First-principles data

According to rev-vdW-DF2, Hf(MeCp)(CH3) adsorbed on Hf/N-terminated HfN(100) has a net Bader charge of the adsorbate of -0.15 e, a ΔΦ upon adsorption (1 adsorbate per 1.03 nm²) of 0.05 eV and a largest harmonic frequency of the adsorbed species of 3146 cm-1. At the rev-vdW-DF2 level, SiH4 on CoSi2(111) with Si termination and an Cl precoverage of 9.9 per nm² (surface cell area 1.12 nm²) (remark: the surface itself rearranges; the layer has a lower arrangement that the search missed; may include a further rebuilding of the surface) shows a net Bader charge of the adsorbate of 0.01 e, a ΔWF on adsorption of 0.00 eV and a largest harmonic frequency of the adsorbed species of 2181 cm-1. At the r²SCAN+rVV10 level, dicobalt hexacarbonyl tert-butylacetylene adsorbed on hydroxylated bixbyite In2O3(111), with 3.4 bridging OH per nm² (coverage 0.56 per nm², intact) (remark: a bond of the surface opens) shows a net Bader charge of the adsorbate of -0.20 e and an adsorbate-induced shift of the vacuum level of 1.11 eV. At the rev-vdW-DF2 level, SiCl3 adsorbed on Ni-terminated δ-Ni2Si(100) (axes b < a < c) precovered with 13.4 Si per nm² (surface cell area 1.05 nm²) (remark: the surface itself rearranges) shows a net Bader charge of the adsorbate of -0.28 e, a ΔWF on adsorption of 0.12 eV and a largest harmonic frequency of the adsorbed species of 541 cm-1. According to rev-vdW-DF2, CHOH adsorbed on Mo(110) precovered with 1.8 CH2CHCHCH2 per nm² (1.12 nm² cell) (remark: the layer has a lower arrangement that the search missed) has a net Bader charge of the adsorbate of -0.76 e, a ΔWF on adsorption of 0.09 eV and a largest harmonic frequency of the adsorbed species of 3556 cm-1. At the r²SCAN+rVV10 level, GaMe3 adsorbed on bare diamond(100), with symmetric dimers (2×1) (0.99 intact molecules per nm²) (remark: partly dissociated, with a bond stretched by over 18%; at best metastable, as a reacted form is lower in r2SCAN+rVV10) shows a net Bader charge of the adsorbate of 0.96 e and an adsorbate-induced shift of the vacuum level of -1.26 eV. At the rev-vdW-DF2 level, atomic Cl adsorbed on Si-terminated Mo3Si(110) precovered with 17.7 Si per nm² (surface cell area 1.35 nm²) (remark: the search may have missed a lower arrangement of the layer) shows a net Bader charge of the adsorbate of -0.73 e, a ΔWF on adsorption of 0.31 eV and a largest harmonic frequency of the adsorbed species of 310 cm-1. According to rev-vdW-DF2, NH2NH on iridium(111) with a Me-amd precoverage of 2.5 per nm² (1.61 nm² cell, Me-amd: N,N'-dimethylacetamidinate) has a net Bader charge of the adsorbate of -0.19 e, a ΔWF on adsorption of -0.29 eV and a largest harmonic frequency of the adsorbed species of 3320 cm-1. According to rev-vdW-DF2, CH2CC* on Al/Cu-terminated θ-CuAl2(101) has a net Bader charge of the adsorbate of -2.58 e, a ΔΦ upon adsorption (1 adsorbate per 1.41 nm²) of -0.14 eV and a largest harmonic frequency of the adsorbed species of 3086 cm-1. At the rev-vdW-DF2 level, CpH adsorbed on Si-terminated NiSi2(111) precovered with 15.6 Si per nm² (surface cell area 1.15 nm²) (remark: the surface itself rearranges; the layer rearranges into a lower form than its reference) shows a net Bader charge of the adsorbate of -1.08 e, a ΔWF on adsorption of -0.54 eV and a largest harmonic frequency of the adsorbed species of 3112 cm-1. At the rev-vdW-DF2 level, CHOH on Ru(0001) with 5.9 preadsorbed Cl atoms per nm² (surface cell area 1.02 nm²) (remark: an adsorbed state may be short-lived) shows a net Bader charge of the adsorbate of -0.30 e, a ΔWF on adsorption of -0.27 eV and a largest harmonic frequency of the adsorbed species of 3485 cm-1. At the rev-vdW-DF2 level, atomic O adsorbed on Rh(211) precovered with 3.7 CHC per nm² (1.07 nm² cell) shows a net Bader charge of the adsorbate of -0.76 e, a ΔWF on adsorption of 0.10 eV and a largest harmonic frequency of the adsorbed species of 457 cm-1. At the rev-vdW-DF2 level, Al(CH3)2 adsorbed on Al-terminated Al3Ta(110) precovered with 3.6 N(CH3)2 per nm² (1.4 nm² cell) (remark: the layer rearranges into a higher form than its reference, and a lower one may exist) shows a net Bader charge of the adsorbate of 0.16 e, a ΔWF on adsorption of 0.25 eV and a largest harmonic frequency of the adsorbed species of 3023 cm-1. According to r²SCAN+rVV10, tantalum(V) dimethylamide adsorbed on the bare (0001) surface of Ti (0.84 intact molecules per nm²) (remark: partly dissociated, with a bond stretched by over 18%; may include a change of the slab's magnetic state; the slab's magnetism is unchecked; the slab's magnetism is probably much exaggerated; at best metastable, as a reacted form is lower in r2SCAN+rVV10; some Bader basins are ill defined) has a net Bader charge of the adsorbate of -2.02 e. At the rev-vdW-DF2 level, Cu(CH3NC(CH3)NCH2) adsorbed on Al/Cu-terminated η2-CuAl(001) (axes b < c < a) shows a net Bader charge of the adsorbate of -1.85 e, a ΔΦ upon adsorption (1 adsorbate per 1.23 nm²) of -0.64 eV and a largest harmonic frequency of the adsorbed species of 3077 cm-1. At the rev-vdW-DF2 level, Al(C2H5)Cp adsorbed on Al/Ru-terminated RuAl(110) (remark: an adsorbate's ring lies on the surface, and has nearly left its metal; some starts fell apart, so it may be short-lived) shows a net Bader charge of the adsorbate of 0.10 e, a ΔΦ upon adsorption (1 adsorbate per 1.01 nm²) of -0.55 eV and a largest harmonic frequency of the adsorbed species of 3083 cm-1.